Computed values

With r²SCAN, we obtain for O51 Y2 Zr24 in #25 an electron effective mass of 0.97 electron masses. With r2SCAN+rVV10, we obtain for C16H36N4NiO4P2S4 in P-1 an electron effective mass of 5.30 electron masses. With r2SCAN+rVV10, we obtain for C7H7NO2 in P21 an electron effective mass of 3.00 electron masses. With r²SCAN, we obtain for As1 F1 O3 Rb2 in #62 an electron effective mass of 0.52 electron masses. With r²SCAN, we obtain for Nd3ReO7 in Cmcm an electron effective mass of 4.00 electron masses. Calculations on Ba1 Ge1 K2 Se4 in #121 with r2SCAN+rVV10 yield an electron effective mass of 0.52 electron masses. With r2SCAN+rVV10, we obtain for Cu1 O2 Rb5 Te1 in #123 an electron effective mass of 0.86 electron masses. With r2SCAN+rVV10, we obtain for PbCPH<sub>6</sub>Cl<sub>3</sub> in #6 an electron effective mass of 0.36 electron masses. Calculations on Br3 C1 Eu2 Li1 N2 in #227 with r²SCAN yield an electron effective mass of 0.57 electron masses. Calculations on Li1 Sb1 Se4 Tl2 in #82 with r2SCAN+rVV10 yield an electron effective mass of 0.75 electron masses. With r²SCAN, we obtain for β-RbCuC<sub>2</sub> an electron effective mass of 0.53 electron masses. Calculations on C<sub>10</sub>H<sub>15</sub>Cl<sub>2</sub>CrO in #2 with r2SCAN+rVV10 yield an electron effective mass of 48.00 electron masses.